- Zn2SiTe4 (space group I-42m): DFT (r2SCAN) enthalpy of formation -0.35 eV atom⁻¹
- La4Ba3O9 (space group R3): DFT (r2SCAN) hydrostatic piezoelectric charge coefficient 3.5 pC/N, minimum principal strain per unit electric field along the polar axis -2.2 pC/N, max. piezoelectric shear coefficient d_shear 11.0 pC/N, max. thickness-shear k² 1.5 %
- Bi2Sr5O2 (space group P4/mmm): hybrid DFT (HSE06) enthalpy of formation -1.80 eV atom⁻¹
- Ti9ScN9 (space group P-1): r2SCAN+DMFT at 600 K with no U on the anions conductivity spectral weight from 0 to 0.5 eV in DMFT, normalised to its band-theory value 100 %, T_vis of a 10 nm metal film from DMFT 43 %, DMFT solar absorptance of a flat surface 34.9 %, DMFT absorption coefficient at 5000 nm 35.0 per μm, DMFT-calculated reflectivity R at λ = 5000 nm 88 %, band gap in the paramagnetic state (DMFT optics) 0.0 eV
- ordered Ba0.2Sr0.8O (space group C2/m): r2SCAN+rVV10 cell volume per atom 17.8 Å3/atom
- Sc2LaS4 (space group Cmcm): DFT (r2SCAN) cell volume per atom 21.3 Å3/atom
- In6Se7 (space group P21/m): r2SCAN+rVV10, for the best-conducting or the mean polarisation photon energy at which the interband ε2 reaches 1 for the best-conducting or the mean polarization 0.57 eV
- Pr3NaGe4O13 (space group P-1): DD-r2SCANH (remark: 4f levels left out) calculated bandgap 6.71 eV
- Hf5Sc3N8 (space group R-3m): r2SCAN, with independent particles film extinction coefficient at 365 nm 0.52, thin-film refractive index (n) at λ = 365 nm 1.80
- CuAl5Te8 (space group P-42m): a thermal average over PBEsol's bands (fitted to HSE06's, with spin-orbit coupling) conductivity effective mass of holes from the HSE06 band structure 0.864 m_e
- Nd2BC (space group C2/m): rev-vdW-DF2 cell volume per atom 21.2 Å3/atom
- Bi3Tl3Ho10 (space group P-62m): r2SCAN+rVV10 mass density 10.74 g/cm3, energy above the convex hull of competing phases -29 meV per atom, density of states at the Fermi energy 0.42 per eV per atom